Computed values

[r²SCAN+U] high-temperature V3O5 in C2/c: DOS at EF = 0.12 per eV per atom